| Compound | Space group | Method | Bulk modulus [GPa] |
|---|---|---|---|
| CrPt9Sb2 | P4/mmm, no. 123 | r2SCAN meta-GGA | 210 |